First-principles data

| Crystal | System | Method | Remark | Result |
|---|---|---|---|---|
| a-HfSiO4 | Au_i, at the VBM, averaged over sites, with fcc gold as the elemental reference | DFT-r2SCAN | the same calculation in HSE06 failed its lab check; a learned potential made the glass | formation energy (charge +2) -0.39 eV; formation energy (charge +1) -0.17 eV; formation energy (charge 0) 2.56 eV; formation energy (charge -1) 4.64 eV |
| a-In2O3 | Ag_i, at the VBM, averaged over sites, with fcc silver as the elemental reference | DFT-r2SCAN | the same calculation in HSE06 failed its lab check; a learned potential made the glass | formation energy (charge +2) -0.33 eV; formation energy (charge +1) -0.10 eV |
| amorphous AlN | Se on Al's site, mean over sites, Fermi level at the valence band's top, against trigonal Se and fcc Al | DFT-r2SCAN | the same calculation in HSE06 failed its lab check in oxides; a learned potential made the glass | formation energy (charge +3) 6.07 eV; formation energy (charge +2) 5.72 eV; formation energy (charge +1) 5.40 eV; formation energy (charge 0) 6.21 eV |